Computed values

1. MoCl5 adsorbed on Si-terminated tetragonal MoSi2(112) precovered with 7.3 H per nm², 1.24 nm² cell: r2SCAN+rVV10//rev-vdW-DF2 (remark: the same calculation in rev-vdW-DF2 missed its lab check on clean surfaces; the layer rearranges into a higher form than its reference, and a lower one may exist; it may split as it lands) adsorption energy (negative if bound) -2.97 eV
2. anatase TiO2 with 1 B for Ti and 1 F for O in 8 formula units, lowest arrangement found, stress-free, space group P1, the ideal anatase cell's axes a ≤ b: LDA (remark: not checked against measurements) lattice constant a 3.743 Å, lattice constant b 3.757 Å, lattice constant c 9.357 Å, volume per formula unit 32.87 Å³, largest deviation of a cell angle from 90° 1.6 degrees
3. wz-AlN:Zn,Zr with 16.7% Zn and 16.7% Zr as percentages of all cation sites, stress-free, one quasi-random Al32Zn8Zr8N48 cell: r2SCAN+rVV10 (remark: the same calculation in HSE06 missed its lab check) computed band gap (counting any defect levels) 2.16 eV
4. Si–Ge bond oxidation by peracetic acid (PAA) in water for the Si(OSiH3)(GeH3)2-GeH3 cluster model of SiGe beneath its native oxide, 3 further explicit waters, etchant at 1 mol/L, an alternative to the lowest path found, multistep oxidation: ωB97M-V/SMD//B3LYP-D4 (remark: this method missed its lab check; ωB97M-V's barriers for Ge and SiGe are far above those from measured etch rates) Gibbs energy barrier at 25 °C (largest rise from the reactants or any minimum reached first) 99.6 kJ/mol
5. ferroelectric o-phase (Pca21) Hf0.5Zr0.5O2 (001) layer between two grounded Mo (110) contacts, 8 cation planes thick, ordered alloy, bcc Mo strained to fit the film, abrupt single-domain model, polarization counted from cubic fluorite, with 1/2 O added for each outermost cation at its top interface, polarized away from the top interface: r2SCAN+rVV10 (remark: not checked against measurements) out-of-plane zero-field polarization of the structure in the film's middle (counted from cubic fluorite) 55.5 μC/cm², electric displacement field in the film's middle 55.5 μC/cm², out-of-plane strain in the film's middle (relative to the bulk at the same in-plane lattice) -0.1 %, mean out-of-plane polar cation-anion offset in the bulk 0.29 Å
6. Al3Zr (I4/mmm), randomly placed Al vacancies, D023 structure, 12.0 per 100 lattice sites, or 16% of the Al sites: r2SCAN on PBEsol geometries (remark: a cell changed shape, which a film might not allow; not fully relaxed) rough share of the projected density of states at the Fermi level (on Zr) 78 %, rough share of the projected density of states at the Fermi level (on Al) 22 %
7. the gas-phase dissociation VI → V + I: B2GP-PLYP-D3(BJ)//ωB97X-D3(BJ) (remark: not checked against measurements; includes a large, rough spin-orbit shift; a ground state's spin is unsure) bond dissociation energy at 0 K 2.91 eV
8. gaseous NOI⁻, doublet, in loosely held pieces, anion of: iodooxonitrogen: ωB97X-D3(BJ) zero-point energy 0.135 eV
9. B-Ta2O5, Pt_i: HSE06 (remark: a lower state may be missing; spin-orbit coupling matters here, and is left out; less sure for a partly filled d or f shell; the host's gap is unsure; this method missed its lab check) transition level above valence band (+4/+2) 2.62 eV, transition level below conduction band (+4/+2) 2.14 eV, transition level above valence band (+2/0) 2.89 eV, transition level below conduction band (+2/0) 1.87 eV
10. water-induced Si–Si bond scission in the Si(SiH3)2(OH)-SiH3 cluster model of silicon in aqueous solution, no further explicit waters, etchant at 1 mol/L, direct path with no adduct: ωB97M-V/SMD//B3LYP-D4 (remark: this method missed its lab check) Gibbs energy of the transition state relative to the separated reactants (Si-O forms, Si-Si breaks and H transfer, 25 °C) 146.4 kJ/mol, Gibbs energy of the product complex relative to the separated reactants (25 °C) -72.3 kJ/mol
11. 2×1-reconstructed clean Si(001) surface at +3.0% biaxial in-plane strain, reaction SiH3CH3(g) → SiH2CH3* + H* (dissociative adsorption) at the two atoms of one dimer (bare Si and bare Si), 2.51 nm² cell: r2SCAN+rVV10 (remark: not checked against measurements) adsorption energy before reaction (negative if bound) -0.62 eV, reaction energy (from the separated reactants to the product) -2.40 eV
12. reaction of adsorbed NH3 with adsorbed O to form adsorbed NH2 and adsorbed OH on the Si-terminated (10-12) facet of NbSi2: harmonic transition-state theory on RPBE//rev-vdW-DF2 (remark: the barrier may be too low, as DFT didn't follow the whole path) log10 of the backward rate constant in s⁻¹ (300 °C, per site at unit coverages) 5.9
13. monoclinic ZrO2 (P21/c), Cl on O's site, charge 0, spin 1/2, on the O site with 3 Zr at a mean 2.09 Å, about C1 symmetry, nucleus: O with 4 Zr at 2.15 to 2.28 Å, 3.77 Å from the atom with the most spin: PBEsol on HSE06 geometries isotropic ¹⁷O hyperfine coupling a 0.09 MHz, axial ¹⁷O hyperfine coupling b (A∥ = a + 2b) -2.48 MHz, quadrupole coupling eQVzz/h of ¹⁷O -0.40 MHz, net spin on the atom (in its Voronoi cell) 0.024 electrons
14. polar orthorhombic (Pca21) ZrO2 with Y on 12.5% of the cation sites and compensating vacancies on 3.12% of the O sites, with the dopants filling adjacent cation planes in turn, normal to the polar phase's b axis, stress-free, Zr28Y4O62 cell, single domain, axis 1 the long one and 3 along the polarization as counted from fluorite: HSE06 (remark: not checked against measurements; the polar phase is strongly distorted) elastic constant C44 71 GPa, elastic constant C55 56 GPa, elastic constant C66 87 GPa
15. clean (110) facet of W, reaction Ru(EtCp)2 → Ru(EtCp)* + EtCp* (Ru(EtCp)2 = bis(ethylcyclopentadienyl)ruthenium) at a full inhibitor layer of acetylacetone (enol) (bound by Hacac → C5H7O2* + ½ H2; 2.7 per nm²), 1.48 nm² cell, gas at 10 Pa: transition-state theory on r2SCAN+rVV10 (remark: not checked against measurements; a structure isn't fully relaxed; from a constrained structure, not a true saddle; the inhibitors move aside, over an unknown barrier; with estimated vibrations) log10 of the prefactor of the reaction from the adsorbed state in s⁻¹ (250 °C) 12.6, log10 of the rate constant of the reaction from the adsorbed state in s⁻¹ (250 °C) -36.0
16. wurtzite AlN with La on 16.7% of the cation sites, with the dopants filling whole columns along c, stress-free, Al40La8N48 cell, single domain: PBEsol (remark: the same calculation in r2SCAN+rVV10 missed its lab check) piezoelectric constant d33 4.3 pm/V, piezoelectric constant d31 -2.4 pm/V, piezoelectric constant d15 -7.5 pm/V, piezoelectric constant d33,f of a clamped film (along c) 3.00 pm/V